Computed values

crystal	case	functional	remark	result
a-SiO2 with a surface Si-CH3 concentration of 4.1 × 10¹⁴ cm⁻²	etch step (*O)2Si(CH3)2 + HCl(g) → (*O)SiCl(CH3)2 + *OH (HCl breaking the Si-O back bond), attack on the 1.65 Å bond of the Si with pre-reaction bonds to O (1.64, 1.65 Å) and C (1.84, 1.85 Å), in a cell of 1.45 nm²	HSE06-D3(BJ)//r2SCAN+rVV10	not checked against measurements; may include the release of crowding strain; one patch of a glass that a learned potential made; one site of one small amorphous model	product energy relative to the separated reactants 0.33 eV
scission of surface-bound CH2C(C)CH2 into surface-bound CH2CC and CH2 on Ru(10-11)	-	optB88-vdW//rev-vdW-DF2	not checked against measurements	surface reaction energy ΔE, each adsorbate in its own cell 0.02 eV
bare Mo(110) surface	reaction SiMe3Cl → SiMe3* + Cl* (SiMe3Cl = chlorotrimethylsilane), 1.12 nm² periodic slab model	optB88-vdW//r2SCAN+rVV10	not checked against measurements	reaction energy with the products still adsorbed and the surface annealed, referenced to the separated reactants -2.25 eV